amorphous InGaZnO$_4$ with a low mass density of 4.75 g cm⁻³, O atom (bonded to 1 Ga and 3 Zn; 3.27 Å from the defect) at interstitial H (charge +1; as a hydroxyl; nearest metals Ga at 2.4 Å, Ga at 2.6 Å, Zn at 2.7 Å, Zn at 2.9 Å and In at 3.2 Å)
functional: r2SCAN meta-GGA
remark: not checked against measurements; a learned potential made the glass; without the cell's charged background, about 0.2 eV higher per unit of positive charge; with the core hole its sign may differ
initial-state O 1s binding-energy shift (relative to its element's mean in the defect-free film): 0.34 eV
initial-state O 1s binding-energy shift (relative to the same atom without the defect): 0.44 eV